| Compound | Case | Theory | Remark | Average bond length for the stretching mode [Å] | Cartesian IFC between the bonded atoms in the bond direction [eV/Å²] |
|---|---|---|---|---|---|
| alpha-cristobalite SiO₂ (101) surface carrying 4.9 × 10¹⁴ single silanols/cm² | band of the O-H stretch of OH bonded to Si (one mode per cell) at the reacting site after the step O-H* + Hf(OiPr)4 → O-Hf(OiPr)3* + iPrOH, simulation cell of 1.6 nm² | r2SCAN+rVV10 | the product may have lower forms | 0.962 | 49.7 |